First-principles data

Within PET-OMAD-S+D3(BJ) (machine-learned potential), Li2InGaSe2Te2 [P1, no. 1] is found to have a v_t (polycrystal) of 1.589 km s⁻¹ and a Debye temperature from elastic wave velocities of 179.4 K.
Within PBEsol+D3(BJ), SnZn3S2Se2 [Cmm2, no. 35] (remark: doubtful: it relaxed to a cell whose proportions differ from the given one's by over 8%) is found to have a v_t (polycrystal) of 1.891 km s⁻¹ and a Debye temperature from elastic wave velocities of 227.5 K.
Within DFT-r2SCAN, VFeGaC [P-3m1] is found to have a v_t (polycrystal) of 3.810 km s⁻¹ and a Debye temperature from elastic wave velocities of 564.7 K.
Hf2Co2Pt intermetallic [P4/mbm, no. 127] was studied in DFT-r2SCAN, where its v_t (polycrystal) equals 2.142 km s⁻¹ and its Debye temperature from elastic wave velocities equals 287.1 K.
Within DFT-r2SCAN, Nb2Ni [Fmmm] is found to have a v_t (polycrystal) of 2.700 km s⁻¹ and a Debye temperature from elastic wave velocities of 363.3 K.
Within DFT-PBEsol, TiCr2Pt9 intermetallic [P4/mmm, no. 123] is found to have a v_t (polycrystal) of 2.500 km s⁻¹ and a Debye temperature from elastic wave velocities of 340.9 K.
Within DFT-PBEsol, Hf3Mn3Ru4Ir2 intermetallic [P4/mmm, no. 123] is found to have a v_t (polycrystal) of 2.643 km s⁻¹ and a Debye temperature from elastic wave velocities of 357.0 K.
PdAgZnAl intermetallic [P-43m, no. 215] was studied in MACE-MPA-0 (machine-learned potential), where its v_t (polycrystal) equals 1.822 km s⁻¹ and its Debye temperature from elastic wave velocities equals 246.7 K.
Pd3PtNi6 intermetallic [Cm, no. 8] (Cm-type order, 41% pairs of dissimilar atoms) was studied in PET-OMat-S (machine-learned potential), where its v_t (polycrystal) equals 2.436 km s⁻¹ and its Debye temperature from elastic wave velocities equals 348.4 K.
Within DFT-r2SCAN, Be2Si2P3Bi [C2, no. 5] is found to have a v_t (polycrystal) of 3.895 km s⁻¹ and a Debye temperature from elastic wave velocities of 481.3 K.
the yttrium scandium indium nitride Y2Sc2InN5 [C2/m, no. 12] was studied in MACE-MPA-0 (machine-learned potential), where its v_t (polycrystal) equals 4.550 km s⁻¹ and its Debye temperature from elastic wave velocities equals 636.5 K.
Ca2Pb4Se3S3 [P2/m, no. 10] was studied in DFT-PBEsol, where its v_t (polycrystal) equals 2.192 km s⁻¹ and its Debye temperature from elastic wave velocities equals 244.4 K.
the magnesium cadmium zinc telluride Mg2CdZnTe4 [I-42m, no. 121] was studied in PET-OMat-S+D3(BJ) (machine-learned potential), where its v_t (polycrystal) equals 1.694 km s⁻¹ and its Debye temperature from elastic wave velocities equals 178.3 K.
the titanium platinum nickel silicide Ti3Pt2NiSi3 [Cm, no. 8] was studied in SevenNet-l3i5 (machine-learned potential), where its v_t (polycrystal) equals 2.463 km s⁻¹ and its Debye temperature from elastic wave velocities equals 327.4 K.
Within DFT-r2SCAN, AsNi2GaO6 [R3, no. 146] is found to have a v_t (polycrystal) of 3.885 km s⁻¹ and a Debye temperature from elastic wave velocities of 609.7 K.
Sc4IrCu3 [I4/mmm] (I4/mmm order with 50% unlike pairs) was studied in PET-MAD-S 1.6 (machine-learned potential), where its v_t (polycrystal) equals 2.578 km s⁻¹ and its Debye temperature from elastic wave velocities equals 333.5 K.
Within DFT-PBEsol, the calcium lanthanum iridium oxide CaLa2IrO6 [R-3, no. 148] (using the CaLa2CoO6 cell parameters) is found to have a v_t (polycrystal) of 1.699 km s⁻¹ and a Debye temperature from elastic wave velocities of 248.3 K.
the zinc manganese silicide ZnMnSi [P4/nmm, no. 129] was studied in DFT-PBEsol (remark: not the ground state), where its v_t (polycrystal) equals 2.972 km s⁻¹ and its Debye temperature from elastic wave velocities equals 419.0 K.
Within PET-OMat-S (machine-learned potential), CdHgSSe [I-4m2, no. 119] is found to have a v_t (polycrystal) of 1.588 km s⁻¹ and a Debye temperature from elastic wave velocities of 174.2 K.
Mg2SbP3 [Cmc21, no. 36] was studied in DFT-r2SCAN, where its v_t (polycrystal) equals 2.882 km s⁻¹ and its Debye temperature from elastic wave velocities equals 328.9 K.
Within DFT-r2SCAN, Rh7Co intermetallic [I4/mmm, no. 139] is found to have a v_t (polycrystal) of 3.589 km s⁻¹ and a Debye temperature from elastic wave velocities of 498.9 K.
Within DFT-PBEsol, Rb4NaInLi2Te4 [I-42m, no. 121] (remark: doubtful) is found to have a v_t (polycrystal) of 0.949 km s⁻¹ and a Debye temperature from elastic wave velocities of 97.51 K.
Within MACE-MPA-0 (machine-learned potential), the barium calcium zinc selenide BaCaZnSe3 [P1, no. 1] (P1-type order, 67% pairs of dissimilar atoms) is found to have a v_t (polycrystal) of 1.744 km s⁻¹ and a Debye temperature from elastic wave velocities of 187.5 K.
Within SevenNet-l3i5 (machine-learned potential), Ni2GaSnAl [P21/m] is found to have a v_t (polycrystal) of 2.087 km s⁻¹ and a Debye temperature from elastic wave velocities of 282.0 K.
CaNiSi2 [P63/mmc] was studied in DFT-HSE06, where its v_t (polycrystal) equals 3.616 km s⁻¹ and its Debye temperature from elastic wave velocities equals 462.5 K.
WTiPt2 intermetallic [Cmmm, no. 65] was studied in DFT-PBEsol, where its v_t (polycrystal) equals 2.883 km s⁻¹ and its Debye temperature from elastic wave velocities equals 388.3 K.
Within DFT-PBEsol, the yttrium lead silicide Y2PbSi [Amm2, no. 38] (using the Y2SiGe cell parameters) is found to have a v_t (polycrystal) of 2.785 km s⁻¹ and a Debye temperature from elastic wave velocities of 332.9 K.
Within DFT-PBEsol, PtGeO [Pca21, no. 29] is found to have a v_t (polycrystal) of 2.481 km s⁻¹ and a Debye temperature from elastic wave velocities of 345.5 K.
Within DFT-r2SCAN, Zn3AsCl3 [Pm, no. 6] is found to have a v_t (polycrystal) of 1.904 km s⁻¹ and a Debye temperature from elastic wave velocities of 215.6 K.
the cesium gold mercury selenide CsAuHgSe2 [Cmme, no. 67] was studied in DFT-PBEsol, where its v_t (polycrystal) equals 0.928 km s⁻¹ and its Debye temperature from elastic wave velocities equals 99.21 K.
Within DFT-PBEsol, the strontium gallium platinum oxide SrGa2PtO6 [R-3, no. 148] is found to have a v_t (polycrystal) of 2.913 km s⁻¹ and a Debye temperature from elastic wave velocities of 405.8 K.
the hafnium silicide Hf2Si [P-62m, no. 189] was studied in DFT-HSE06, where its v_t (polycrystal) equals 2.911 km s⁻¹ and its Debye temperature from elastic wave velocities equals 359.9 K.